First-principles data

r2SCAN meta-GGA run on magnesium platinum zinc silicide (MgPt2Zn3Si2) (P3m1) finished: permittivity at 633 nm (ε1) = 7.3, permittivity at 633 nm (ε2) = 15